Computed values

At the WC level, GdInN2 (R-3m) shows a largest spin moment on one atom of 6.900 μB.

At the GGA-PBE level, cubic perovskite CsCdF3 (Pm-3m) (+3.6% uniaxial strain along [001], other dimensions held) (remark: doubtful) shows a hole mass (harmonic mean over directions) of 1.134 m_e.

According to MACE-MPA-0 (machine-learned potential), GeSi3 (Pm) has a volume of 21.1 Å³ per atom.

At the GGA-PBEsol level, BaW6O18 (P6mm) (+1.5% biaxial strain in the (0001) plane) shows a theoretical band gap of 0.00 eV.